First-principles data

reaction of adsorbed TiI2 with adsorbed H to give adsorbed TiI and adsorbed HI on Al-terminated γ-TiAl(110) by optB88-vdW//rev-vdW-DF2 (remark: this method puts whole depositions too far uphill) -> reaction energy for separately adsorbed reactants and products 2.37 eV
amorphous HfO2 with 6.7 OH per nm², reaction Hf(NMe2)4 → HfC8H24N4(H)* (in which the surface's O-H bond parts, with what it took from the surface in brackets; Hf(NMe2)4 = tetrakis(dimethylamido)hafnium) at a full inhibitor layer of methanesulfonic acid (bound by MeSO3H + OH* → CH3SO3* + H2O; 4.2 per nm²), 1.19 nm² cell by optB88-vdW//r²SCAN+rVV10 (remark: not checked against measurements; a product has no bond to the surface, and might desorb; one patch of a glass that a learned potential made; other bonds change too) -> reaction energy from the separated reactants to the adsorbed products -0.89 eV
Cp(ads) + O(ads) → cyclo[CCHCHCHCH](ads) + OH(ads) on the Ni(111) surface by r²SCAN+rVV10//rev-vdW-DF2 (remark: not checked against measurements) -> reaction energy for separately adsorbed reactants and products 0.72 eV
dissociation of adsorbed CH3CH(CH3)CH(CH3)CH3 into adsorbed CH3CH(CH3)C(CH3)CH3 and H on Ru(10-11) by RPBE//rev-vdW-DF2 (remark: not checked against measurements) -> reaction energy for separately adsorbed reactants and products 0.53 eV
conversion of adsorbed Al(C2H5)2 and adsorbed TaCl5 into adsorbed Al(C2H5)2Cl and adsorbed TaCl4 on Al-terminated Al3Ta(110) by rev-vdW-DF2 (remark: this method puts whole depositions too far uphill; the program warned about an electronic state) -> reaction energy for separately adsorbed reactants and products -1.43 eV
OH-terminated amorphous SiO2 (4.1 OH nm⁻²), reaction [CHO2]* + MoCl5 → Cl* + [CHO2]MoCl4 at a full inhibitor layer of HCOOH (bound by HCOOH + OH* → CHO2* + H2O; 4.1 per nm²), less one molecule per cell,, 1.45 nm² surface unit cell by HSE06-D3(BJ)//r²SCAN+rVV10 (remark: not checked against measurements; one patch of a glass that a learned potential made; the separated products may be too high; the slab has a lower form) -> overall reaction energy, separated reactants to separated products 0.31 eV
clean W(110), reaction Mo(NMe2)4 → Mo(NMe2)3* + NMe2* (Mo(NMe2)4 = tetrakis(dimethylamido)molybdenum), 1.13 nm² surface unit cell by r²SCAN+rVV10 (remark: not checked against measurements; other bonds change too) -> reaction energy from the separated reactants to the adsorbed products -5.64 eV
reaction H2* + F* → HF* + H* on Mo/Si-terminated tetragonal MoSi2(110) by r²SCAN+rVV10//rev-vdW-DF2 (remark: not checked against measurements) -> reaction energy for separately adsorbed reactants and products 1.10 eV
amorphous SiBCN with 8 at.% H (Si28B24N54C8H10 model), reaction B-C + NH3 → B-NH2 + H-C of one molecule with one B-C bond, for a single B–C bond of 1.55 Å chosen as representative, the attacked B having 2 N and 1 C nearest neighbours and the leaving C having 2 B and 2 Si, at 99°, 111° and 118° to the bond by r²SCAN on r²SCAN+rVV10 geometries (remark: the same calculation in r2SCAN+rVV10 missed its lab check on reaction energies; the glass is a bond-switching model; this glass's gap and easiest reactions may be those of defects) -> Δ_rE relative to the infinitely separated molecule and glass, negative if exoergic 0.28 eV
(2×1) Si(100) with H on every dimer atom, one each, etch step F2(g) → F (on a further Si and a further Si) + F (on its neighbour Si), with the surface's Si-Si parted (the first reaction of F2 near the Ge-Si dimer bond of (*Si)2(*SiH)GeH; Ge in place of the reacting Si atom), surface unit cell of 1.18 nm² by RPBE//r²SCAN+rVV10 (remark: not checked against measurements) -> reaction energy ΔE_r from the isolated reactants to the product -5.04 eV
C2H5* → CH3* + CH2* on Al/Ni-terminated NiAl(110) by optB88-vdW//rev-vdW-DF2 (remark: not checked against measurements) -> reaction energy for separately adsorbed reactants and products 0.91 eV
borophosphosilicate glass with three B and two P to 14 Si (modelled as Si28B6P4O75), reaction P=O + NH3 → P(NH2)-OH of one molecule with one P=O bond, mean over 3 typical bonds by PBE0-D3(BJ) on r²SCAN+rVV10 geometries (remark: the same calculation in r2SCAN+rVV10 missed its lab check on reaction energies; the glass is a bond-switching model) -> Δ_rE relative to the infinitely separated molecule and glass, negative if exoergic 0.64 eV
a-Si3N4 with an areal density of 4.3 per nm² for NH2 and 4.3 per nm² for NH, reaction N-H* + SiHCl3 → N-SiHCl2* + HCl, 1.16 nm² surface unit cell by r²SCAN+rVV10 (remark: not checked against measurements; its edge-sharing tetrahedra may be unusually reactive; one patch of a glass that a learned potential made; the slab has a lower form) -> overall reaction energy, separated reactants to separated products -0.08 eV
dissociation of adsorbed CH3C(C)(CH3)NH2 into adsorbed CH3C(C)(CH2)NH2 and H on Co(0001) by RPBE//rev-vdW-DF2 (remark: not checked against measurements) -> reaction energy for separately adsorbed reactants and products 0.67 eV
the reaction Co(iPr-dad)* → Co(CH3CH(CH3)NCHCHNC(CH3)CH3)* + H* on Al/Co-terminated CoAl(110), iPr-dad: 1,4-diisopropyl-1,4-diazabutadiene by r²SCAN+rVV10//rev-vdW-DF2 (remark: this method puts whole depositions too far uphill; the energy of spin polarization is rev-vdW-DF2's; the slab's lower magnetic state isn't used) -> reaction energy for separately adsorbed reactants and products -0.38 eV
Ta(NH3)Br2* → Ta(NH3)Br* + Br* on the N-terminated ε-TaN(10-11) surface by r²SCAN+rVV10//rev-vdW-DF2 (remark: this method puts whole depositions too far uphill) -> reaction energy for separately adsorbed reactants and products -0.40 eV